BaPbSc4O8 in F-43m
functional: GW (G₀W₀@r2SCAN)
calculated smallest direct gap: 4.142 eV

rhombohedral HfTiSnS6 in R-3, +2.25% [11-20] uniaxial strain, lateral dimensions fixed
functional: HSE06+D3
calculated smallest direct gap: 1.503 eV
energy relative to the unstrained cell: 3.878 meV/atom
uniaxial stress, positive in tension: 2.656 GPa

orthorhombic silver aluminium oxide, biaxial ε∥ = +1%, (001) plane
functional: DD-PBE0
calculated smallest direct gap: 3.139 eV
median energy of the optical transitions: 10.60 eV

rhombohedral YRhH6 in R-3m, uniaxial strain ∥ [0001]: -2%
functional: DFT (r2SCAN)
calculated smallest direct gap: 2.450 eV

C4H8N2O4 in C2/m
functional: HSE06+D3(BJ)
calculated smallest direct gap: 4.624 eV

W3Se3S2Te in Cm, +6.75% shear strain between [100] and [010]
functional: r2SCANh
calculated smallest direct gap: 1.844 eV
median energy of the optical transitions: 4.964 eV

triclinic ordered BaSn0.25Ge0.75O3 in P1, biaxial ε∥ = -2%, (001) plane
functional: hybrid DFT (HSE06)
calculated smallest direct gap: 4.714 eV
mean in-plane stress, positive in tension: -2.190 GPa

orthorhombic SnBr2 (tin dibromide) in Pnma
functional: r2SCAN+rVV10
calculated smallest direct gap: 2.725 eV
observed: band gap = 3.4 eV